Simulation summary

Within LDA, B2Li2Na2O5 (P1) (remark: doubtful: it includes the strain energy of another functional's geometry) is found to have an enthalpy of mixing ΔH_mix from the C2/c end members Na4B2O5 and Li4B2O5 of 9.848 meV atom⁻¹.
Within MACE-MPA-0 (machine-learned potential), B4Li7NaO10 (P1) (remark: doubtful: the cell and its end members may not have kept one structure) is found to have an enthalpy of mixing ΔH_mix from the C2/c end members Na4B2O5 and Li4B2O5 of 7.021 meV atom⁻¹.